Simulation summary

DFT-r2SCAN gives In4N3As (P3m1) (-3.6% uniaxial strain along [0001]) a calculated E_gap of 0.0 eV.
GW (G0W0@r2SCAN) predicts that tetragonal Al₂CuLiTe₄ (I4̄) has a calculated E_gap of 2.6 eV.
SevenNet-l3i5 (machine-learned potential) predicts that tetragonal Lu₄NbSi₄V₃ (I4̄2m) has a lowest zone-center optical phonon frequency (negative if imaginary) of 75.28 cm-1.
DFT-r2SCAN gives tetragonal ordered ZrSiSe₀.₅S₀.₅ (P4mm) a mean atomic volume of 18 Å3/atom.
DFT-HSE06 predicts that tetragonal ordered In₀.₅Al₀.₅S (I4/mcm) (remark: doubtful: it includes the strain energy of another functional's geometry) has an E_f of -0.9 eV per atom.
MACE-MPA-0 (machine-learned potential) predicts that cubic ordered CsK₀.₇₅Rb₀.₂₅Te (P4̄3m) has an E_f of -1.0 eV per atom.
HSE12s gives rhombohedral CSe₂W₂ (R3̄m) a calculated E_gap of 0.0 eV.
PBEsol+DMFT predicts that monoclinic Ag₃CuNi (Cm) (pressure: 16 GPa) has a maximum long-time d-shell magnetic moment in the paramagnetic phase of 0.199 μB, a largest instantaneous d-shell moment m_inst of 0.957 μB and a m*/m_band of 1.534.
r2SCAN+rVV10 predicts that Pb2S3 (C2/m) has an average nearest-neighbor distance at the 6-coordinate Pb site of 2.967 Å.
DFT-PBEsol predicts that triclinic BrCl₃CsOV (P1) (-1% (100) biaxial strain) has a lowest zone-center optical phonon frequency (negative if imaginary) of 41.85 cm-1.
DFT-PBEsol gives orthorhombic Fe₃Ga₁₂Ru (Amm2) a mean atomic volume of 16 Å3/atom.
DFT-HSE06 gives monoclinic Al₄CuIr (C2/m) an E_f of -0.5 eV per atom.